First-principles data

[DFT (PBEsol)] Ti2CN (Pmm2): volume = 9.6 Å³/atom
[PET-OMat-S (machine-learned potential)] monoclinic ordered Hf0.5Zr0.5O2 (C2/m): volume = 14.4 Å³/atom
[DFT (PBEsol)] tetragonal titanium orthosilicate (TiSiO4) (I-4): volume = 20.6 Å³/atom
[PET-OMat-S (machine-learned potential)] orthorhombic ordered PdSn0.5Ge0.5 (Pmn21): volume = 18.2 Å³/atom
[DFT-LDA] orthorhombic In2GaNAs2 (Imm2): volume = 21.0 Å³/atom
[r2SCAN meta-GGA] rhombohedral ordered Sc0.5In0.5N (R-3m): volume = 12.1 Å³/atom
[DFT (PBE)] orthorhombic technetium manganese boride (Tc4Mn3B3) (Cmc21): volume = 10.9 Å³/atom
[r2SCAN meta-GGA] monoclinic ordered Ge0.25Si0.75O2 (C2), under uniaxial strain of +0.8% in the [010] direction: volume = 14.5 Å³/atom
[DFT (PBEsol)] trigonal ordered Si0.25Ge0.75 (P3m1): volume = 22.0 Å³/atom
[DFT (PBE)] trigonal YAl3B2N6 (P3m1) (remark: doubtful: it relaxed to a cell whose proportions differ from the given one's by over 8%): volume = 11.6 Å³/atom
[DFT-LDA] HfSn2GeO8 (Cmm2), +1.5% uniaxial strain along [100]: volume = 11.4 Å³/atom
[PET-OMAD-S+D3(BJ) (machine-learned potential)] W4Se7S (Cm), -2% biaxial strain in the (001) plane: volume = 18.0 Å³/atom
[SevenNet-0+D3(BJ) (machine-learned potential)] trigonal WSeTe (P-3m1), under biaxial strain of +2% in the (0001) plane: volume = 22.9 Å³/atom
[DFT-LDA] trigonal zirconium disulphide (ZrS2) (P-3m1): volume = 20.9 Å³/atom
[DFT (PBE)] trigonal intermetallic Ag8Cu7Al (P3m1), under uniaxial strain of -0.75% in the [11-20] direction: volume = 15.3 Å³/atom
[vdW-DF-cx] trigonal NbSbBr (P3m1), under biaxial strain of +1% in the (0001) plane: volume = 24.1 Å³/atom